We ran DFT (PBE) on orthorhombic CsLaTe3Yb in #63 and found that its magnetic moment is 0.00 μB per atom.
We ran r2SCAN meta-GGA on LuRhAl in Pnma and found that its volume is 18.1 Å³ per atom.
When Y3NCl6 in P-1 is calculated with r²SCAN+rVV10, the density is 3.39 g/cm³, the energy above competing phases is 20 meV/atom and the cohesive energy is 5.15 eV/atom.
We ran r2SCAN meta-GGA on rhombohedral CrO2V in #166 and found that its density is 4.89 g/cm³, its energy above competing phases is 138 meV/atom, its cohesive energy is 5.49 eV/atom and its states at Fermi level is 0.20 per eV per atom.
When orthorhombic As2Cs2Sn in #72 is calculated with HSE06 hybrid DFT, the magnetic moment is 0.00 μB per atom.
When orthorhombic IRhTe2 in #29 is calculated with PBE+D3, the density is 7.55 g/cm³.
We ran r2SCAN meta-GGA on cubic BaH3Li in #221 and found that its shear modulus is 41.1 GPa and its Young's modulus is 91 GPa.
When CdNiF5 in C2/c is calculated with r²SCAN+U, the volume is 13.2 Å³ per atom.